Simulation summary

We ran PBE on a neutral v_Ti center (site 1 of 3) in ZrTiN2 (Amm2) (cell size N_atoms = 24) and found that its density of states within about 0.4 eV of the Fermi level is 0.334 states/eV per atom.